## cubic YMgCu4 (F-43m, #216)
anisotropic Eliashberg theory in r²SCAN results
superconducting temperature by anisotropic Eliashberg theory in r2SCAN: 0.0 K

## hexagonal V2RuN (P63/mmc, #194)
anisotropic Eliashberg theory in r²SCAN results
superconducting temperature by anisotropic Eliashberg theory in r2SCAN: 2.0 K

## tetragonal LaNbSi3 (I4mm, #107)
anisotropic Eliashberg theory in r²SCAN results
superconducting temperature by anisotropic Eliashberg theory in r2SCAN: 10.8 K

## Nb4SiC3 MAX phase
anisotropic Eliashberg theory in r²SCAN results
superconducting temperature by anisotropic Eliashberg theory in r2SCAN: 11.0 K

## monoclinic Ba12Pt5Ag (C2/m, #12)
anisotropic Eliashberg theory in r²SCAN results
superconducting temperature by anisotropic Eliashberg theory in r2SCAN: 0.0 K

## cubic zirconium (Zr) (Fm-3m, #225)
anisotropic Eliashberg theory in r²SCAN results
superconducting temperature by anisotropic Eliashberg theory in r2SCAN: 12.6 K
lab value: Zr (P63/mmc): superconducting temperature = 0.54 K

## VB3 (C2/m)
anisotropic Eliashberg theory in r²SCAN results
superconducting temperature by anisotropic Eliashberg theory in r2SCAN: 0.0 K

## Ca3Tl4 (R-3)
anisotropic Eliashberg theory in r²SCAN results
superconducting temperature by anisotropic Eliashberg theory in r2SCAN: 1.2 K

## cubic TbCu4Hg (F-43m, #216)
anisotropic Eliashberg theory in r²SCAN results
superconducting temperature by anisotropic Eliashberg theory in r2SCAN: 0.0 K

## hexagonal ThRhGa (P-62m, #189)
anisotropic Eliashberg theory in r²SCAN results
superconducting temperature by anisotropic Eliashberg theory in r2SCAN: 0.6 K

## hexagonal TbNi2Ir3 (P6/mmm, #191)
anisotropic Eliashberg theory in r²SCAN results
superconducting temperature by anisotropic Eliashberg theory in r2SCAN: 2.0 K

## trigonal Sc3SbSe2 (P-3m1, #164)
anisotropic Eliashberg theory in r²SCAN results
superconducting temperature by anisotropic Eliashberg theory in r2SCAN: 1.8 K

## NaAu4In2 (I4/mmm)
anisotropic Eliashberg theory in r²SCAN results
superconducting temperature by anisotropic Eliashberg theory in r2SCAN: 1.7 K

## Ti2V3C4 (C2/m)
anisotropic Eliashberg theory in r²SCAN results
superconducting temperature by anisotropic Eliashberg theory in r2SCAN: 2.6 K

## Sc8As4S3 (C2/m)
anisotropic Eliashberg theory in r²SCAN results
superconducting temperature by anisotropic Eliashberg theory in r2SCAN: 0.0 K

## tetragonal Ta3Te2 (I4/mmm, #139)
anisotropic Eliashberg theory in r²SCAN results
superconducting temperature by anisotropic Eliashberg theory in r2SCAN: 1.6 K

## Tb3ReB7 (Cmcm)
anisotropic Eliashberg theory in r²SCAN results
superconducting temperature by anisotropic Eliashberg theory in r2SCAN: 3.5 K

## half-Heusler MgPdSb
anisotropic Eliashberg theory in r²SCAN results
superconducting temperature by anisotropic Eliashberg theory in r2SCAN: 0.0 K

## trigonal CaTi2N3 (P-3m1, #164)
anisotropic Eliashberg theory in r²SCAN results
superconducting temperature by anisotropic Eliashberg theory in r2SCAN: 11.4 K

## Ta2Mo (I4/mmm)
anisotropic Eliashberg theory in r²SCAN results
superconducting temperature by anisotropic Eliashberg theory in r2SCAN: 4.0 K

## B1 tantalum carbide
anisotropic Eliashberg theory in r²SCAN results
superconducting temperature by anisotropic Eliashberg theory in r2SCAN: 11.5 K
lab value: superconducting temperature = 10.35 K (B1 (NaCl type), about 0% nonmetal vacancies)

## monoclinic La2NiZn (P21/m, #11)
anisotropic Eliashberg theory in r²SCAN results
superconducting temperature by anisotropic Eliashberg theory in r2SCAN: 1.7 K

## orthorhombic CuGa3 (Immm, #71)
anisotropic Eliashberg theory in r²SCAN results
superconducting temperature by anisotropic Eliashberg theory in r2SCAN: 2.2 K

## Cu5Zn2Ge (Pm)
anisotropic Eliashberg theory in r²SCAN results
superconducting temperature by anisotropic Eliashberg theory in r2SCAN: 0.0 K